subsurface interstitial O under the Pd(100) surface, 1.6 O atoms/nm², most stable site up to 2.15 Å deep / RPBE on rescaled rev-vdW-DF2 geometries (remark: the same calculation in rev-vdW-DF2 missed its lab check on pure metals) / reaction energy for H2O(g) → O(absorbed) + H2(g) (negative if exothermic): 2.59 eV / E_rel with respect to O_ads: 1.16 eV
interstitial hydrogen just below the Ni/Si-terminated (111) surface of NiSi, axes b < a < c, 1.3 H atoms/nm², most stable site up to 2.15 Å deep / rev-vdW-DF2 (remark: this method missed its lab check on pure metals) / dissolution energy of hydrogen (reference: 0.5 H2 gas, negative means exothermic): 0.65 eV / E_rel with respect to H_ads: 1.27 eV
interstitial B in the Ru(0001) subsurface, 1.7 B nm⁻², minimum-energy subsurface site no deeper than 2.15 Å / BEEF-vdW on rescaled rev-vdW-DF2 geometries (remark: the same calculation in rev-vdW-DF2 missed its lab check on pure metals) / E_abs = E(host + B) − E(host) − [E(BH3, gas) − 3/2 E(H2, gas)]: -0.31 eV / E_rel with respect to B_ads: 0.56 eV
Si-terminated C54-TiSi2(111) with subsurface interstitial N, axes a < b < c, 1.5 N atoms/nm², most stable site up to 2.15 Å deep / RPBE on rescaled rev-vdW-DF2 geometries (remark: the same calculation in rev-vdW-DF2 missed its lab check on pure metals; the clean surface is partly reconstructed) / E_abs = E(host + N) − E(host) − [E(NH3, gas) − 3/2 E(H2, gas)]: 0.79 eV / E_rel with respect to N_ads: 0.76 eV
interstitial B in the Al(111) subsurface, B: 2.0 at./nm², strongest-binding site 2.15–4.3 Å deep / r2SCAN+rVV10 on rescaled rev-vdW-DF2 geometries (remark: the same calculation in rev-vdW-DF2 missed its lab check on pure metals) / E_abs = E(host + B) − E(host) − [E(BH3, gas) − 3/2 E(H2, gas)]: 0.28 eV
interstitial P in the Ir(111) subsurface, P: 1.7 at./nm², strongest-binding site 2.15–4.3 Å deep / BEEF-vdW on rescaled rev-vdW-DF2 geometries (remark: the same calculation in rev-vdW-DF2 missed its lab check on pure metals; a host atom moved far off its site) / E_abs = E(host + P) − E(host) − [E(PH3, gas) − 3/2 E(H2, gas)]: 2.33 eV / E_rel with respect to P_ads: 4.52 eV
subsurface interstitial O under the Si-terminated Mo3Si(110) surface, 1.5 O atoms/nm², most stable site up to 2.15 Å deep / RPBE on rescaled rev-vdW-DF2 geometries (remark: the same calculation in rev-vdW-DF2 missed its lab check on pure metals) / reaction energy for H2O(g) → O(absorbed) + H2(g) (negative if exothermic): 2.76 eV / E_rel with respect to O_ads: 3.05 eV
subsurface interstitial H under the Cu(110) surface, 1.8 H atoms/nm², most stable site up to 2.15 Å deep / rev-vdW-DF2 (remark: this method missed its lab check on pure metals) / dissolution energy of hydrogen (reference: 0.5 H2 gas, negative means exothermic): 0.45 eV / E_rel with respect to H_ads: 0.53 eV
subsurface nitrogen occupying an interstitial position in Si-terminated ZrSi2(021), axes c < a < b, 1.6 N atoms/nm², most stable site 2.58 to 5.16 Å deep / RPBE on rescaled rev-vdW-DF2 geometries (remark: the same calculation in rev-vdW-DF2 missed its lab check on pure metals) / E_abs = E(host + N) − E(host) − [E(NH3, gas) − 3/2 E(H2, gas)]: 2.37 eV / E_rel with respect to N_ads: 2.20 eV
subsurface hydrogen occupying an interstitial position in Si-terminated TaSi2(10-12), H: 1.0 at./nm², strongest-binding site 2.15–4.3 Å deep / rev-vdW-DF2 (remark: this method missed its lab check on pure metals) / dissolution energy of hydrogen (reference: 0.5 H2 gas, negative means exothermic): 0.64 eV / E_rel with respect to H_ads: 0.98 eV
interstitial chlorine just below the Al/Rh-terminated (110) surface of RhAl, Cl: 1.3 at./nm², strongest-binding site 2.15–4.3 Å deep / BEEF-vdW on rescaled rev-vdW-DF2 geometries (remark: the same calculation in rev-vdW-DF2 missed its lab check on pure metals) / reaction energy for HCl(g) → Cl(absorbed) + ½ H2(g) (negative if exothermic): 7.13 eV / E_rel with respect to Cl_ads: 8.20 eV
interstitial Cl in the Rh(100) subsurface, Cl: 1.7 at./nm², strongest-binding site 2.15–4.3 Å deep / rev-vdW-DF2 (remark: this method missed its lab check on pure metals; a host atom moved far off its site) / reaction energy for HCl(g) → Cl(absorbed) + ½ H2(g) (negative if exothermic): 5.25 eV / E_rel with respect to Cl_ads: 6.82 eV
interstitial nitrogen just below the Al/Ni-terminated (110) surface of NiAl, 1.4 N nm⁻², minimum-energy subsurface site no deeper than 2.15 Å / RPBE on rescaled rev-vdW-DF2 geometries (remark: the same calculation in rev-vdW-DF2 missed its lab check on pure metals) / E_abs = E(host + N) − E(host) − [E(NH3, gas) − 3/2 E(H2, gas)]: 1.99 eV / E_rel with respect to N_ads: 1.03 eV
subsurface chlorine occupying an interstitial position in Al-terminated RuAl(100), Cl: 1.4 at./nm², strongest-binding site 2.15–4.3 Å deep / BEEF-vdW on rescaled rev-vdW-DF2 geometries (remark: the same calculation in rev-vdW-DF2 missed its lab check on pure metals) / reaction energy for HCl(g) → Cl(absorbed) + ½ H2(g) (negative if exothermic): 5.77 eV / E_rel with respect to Cl_ads: 7.76 eV
subsurface interstitial S under the Al/Sc-terminated Al3Sc(111) surface, 1.1 S atoms/nm², most stable site 2.15 to 4.3 Å deep / RPBE on rescaled rev-vdW-DF2 geometries (remark: the same calculation in rev-vdW-DF2 missed its lab check on pure metals; metastable, as a structure with a displaced host atom lies over 1 eV lower) / reaction energy for H2S(g) → S(absorbed) + H2(g) (negative if exothermic): 1.80 eV / E_rel with respect to S_ads: 3.60 eV
subsurface interstitial O under the Ru/Si-terminated CsCl-type RuSi(110) surface, O: 1.4 at./nm², strongest-binding site 2.15–4.3 Å deep / r2SCAN+rVV10 on rescaled rev-vdW-DF2 geometries (remark: the same calculation in rev-vdW-DF2 missed its lab check on pure metals) / reaction energy for H2O(g) → O(absorbed) + H2(g) (negative if exothermic): 3.72 eV / E_rel with respect to O_ads: 3.99 eV
interstitial N in the Pt(111) subsurface, 2.1 N nm⁻², minimum-energy subsurface site no deeper than 2.15 Å / r2SCAN+rVV10 on rescaled rev-vdW-DF2 geometries (remark: the same calculation in rev-vdW-DF2 missed its lab check on pure metals) / E_abs = E(host + N) − E(host) − [E(NH3, gas) − 3/2 E(H2, gas)]: 1.73 eV / E_rel with respect to N_ads: 0.64 eV
subsurface interstitial N under the Si-terminated hexagonal MoSi2(10-11) surface, 1.4 N atoms/nm², most stable site 2.15 to 4.3 Å deep / rev-vdW-DF2 (remark: this method missed its lab check on pure metals) / E_abs = E(host + N) − E(host) − [E(NH3, gas) − 3/2 E(H2, gas)]: 2.67 eV / E_rel with respect to N_ads: 2.34 eV
interstitial hydrogen just below the Co/Si-terminated (100) surface of CoSi, 1.3 H nm⁻², minimum-energy subsurface site no deeper than 2.15 Å / rev-vdW-DF2 (remark: this method missed its lab check on pure metals; the clean slab may be magnetic) / dissolution energy of hydrogen (reference: 0.5 H2 gas, negative means exothermic): 0.61 eV
subsurface carbon occupying an interstitial position in Si-terminated CoSi2(111), C: 2.0 at./nm², strongest-binding site 2.58–5.16 Å deep / rev-vdW-DF2 (remark: this method missed its lab check on pure metals; the thin clean slab is slightly more stable with its upper planes slid; a whole plane shifted sideways, so it may depend on the slab's size; metastable, as a structure with a displaced host atom lies lower) / absorption energy E_abs (C from gaseous CH4 minus 2 H2, negative values exothermic): 3.74 eV / E_rel with respect to C_ads: 0.50 eV
interstitial C in the Ta(110) subsurface, 1.6 C nm⁻², minimum-energy subsurface site no deeper than 2.15 Å / rev-vdW-DF2 (remark: this method missed its lab check on pure metals) / absorption energy E_abs (C from gaseous CH4 minus 2 H2, negative values exothermic): 0.11 eV / E_rel with respect to C_ads: 0.04 eV
subsurface interstitial C under the Nb(110) surface, 1.6 C atoms/nm², most stable site 2.15 to 4.3 Å deep / BEEF-vdW on rescaled rev-vdW-DF2 geometries (remark: the same calculation in rev-vdW-DF2 missed its lab check on pure metals) / absorption energy E_abs (C from gaseous CH4 minus 2 H2, negative values exothermic): 0.37 eV / E_rel with respect to C_ads: -0.06 eV
oxygen interstitial in the subsurface region of tetragonal WSi2(112) (Si-terminated), 1.2 O nm⁻², minimum-energy subsurface site no deeper than 2.15 Å / RPBE on rescaled rev-vdW-DF2 geometries (remark: the same calculation in rev-vdW-DF2 missed its lab check on pure metals; a host atom moved far off its site) / reaction energy for H2O(g) → O(absorbed) + H2(g) (negative if exothermic): 2.28 eV / E_rel with respect to O_ads: 2.95 eV
subsurface interstitial H under the Ni-terminated δ-Ni2Si(100) surface, axes b < a < c, 1.9 H atoms/nm², most stable site 2.15 to 4.3 Å deep / r2SCAN+rVV10 on rescaled rev-vdW-DF2 geometries (remark: the same calculation in rev-vdW-DF2 missed its lab check on pure metals; the clean slab may be magnetic) / dissolution energy of hydrogen (reference: 0.5 H2 gas, negative means exothermic): 0.84 eV
subsurface interstitial O under the ferromagnetic Co(0001) surface, 2.1 O atoms/nm², most stable site 2.15 to 4.3 Å deep / RPBE on rescaled rev-vdW-DF2 geometries (remark: the same calculation in rev-vdW-DF2 missed its lab check on pure metals) / reaction energy for H2O(g) → O(absorbed) + H2(g) (negative if exothermic): 2.65 eV / E_rel with respect to O_ads: 2.65 eV
subsurface interstitial H under the Sc-terminated ScSi(010) surface, axes c < a < b, 1.7 H atoms/nm², most stable site up to 2.15 Å deep / BEEF-vdW on rescaled rev-vdW-DF2 geometries (remark: the same calculation in rev-vdW-DF2 missed its lab check on pure metals) / dissolution energy of hydrogen (reference: 0.5 H2 gas, negative means exothermic): 0.61 eV / E_rel with respect to H_ads: 0.86 eV
interstitial C in the Mo(110) subsurface, 1.8 C nm⁻², minimum-energy subsurface site no deeper than 2.15 Å / BEEF-vdW on rescaled rev-vdW-DF2 geometries (remark: the same calculation in rev-vdW-DF2 missed its lab check on pure metals) / absorption energy E_abs (C from gaseous CH4 minus 2 H2, negative values exothermic): 1.82 eV / E_rel with respect to C_ads: 0.68 eV
subsurface hydrogen occupying an interstitial position in Al-terminated Al3Ti(110), H: 1.4 at./nm², strongest-binding site 2.15–4.3 Å deep / r2SCAN+rVV10 on rescaled rev-vdW-DF2 geometries (remark: the same calculation in rev-vdW-DF2 missed its lab check on pure metals) / dissolution energy of hydrogen (reference: 0.5 H2 gas, negative means exothermic): 0.08 eV / E_rel with respect to H_ads: 0.25 eV
interstitial chlorine just below the Al/Ir-terminated (110) surface of IrAl, Cl: 2.0 at./nm², strongest-binding site 2.15–4.3 Å deep / r2SCAN+rVV10 on rescaled rev-vdW-DF2 geometries (remark: the same calculation in rev-vdW-DF2 missed its lab check on pure metals; a whole plane shifted sideways, so it may depend on the slab's size) / reaction energy for HCl(g) → Cl(absorbed) + ½ H2(g) (negative if exothermic): 8.50 eV / E_rel with respect to Cl_ads: 9.49 eV
interstitial boron just below the aluminum-terminated (001) surface of θ-phase CuAl2, 1.4 B nm⁻², minimum-energy subsurface site no deeper than 2.15 Å / rev-vdW-DF2 (remark: this method missed its lab check on pure metals) / E_abs = E(host + B) − E(host) − [E(BH3, gas) − 3/2 E(H2, gas)]: 0.25 eV / E_rel with respect to B_ads: 0.40 eV
subsurface interstitial F under the Al/Co-terminated CoAl(110) surface, 1.5 F atoms/nm², most stable site 2.15 to 4.3 Å deep / BEEF-vdW on rescaled rev-vdW-DF2 geometries (remark: the same calculation in rev-vdW-DF2 missed its lab check on pure metals) / reaction energy for HF(g) → F(absorbed) + ½ H2(g) (negative if exothermic): 3.55 eV / E_rel with respect to F_ads: 4.46 eV
subsurface interstitial H under the Si-terminated MnP-type RhSi(011) surface, axes b < a < c, 1.3 H atoms/nm², most stable site 2.15 to 4.3 Å deep / r2SCAN+rVV10 on rescaled rev-vdW-DF2 geometries (remark: the same calculation in rev-vdW-DF2 missed its lab check on pure metals) / dissolution energy of hydrogen (reference: 0.5 H2 gas, negative means exothermic): 0.63 eV / E_rel with respect to H_ads: 0.96 eV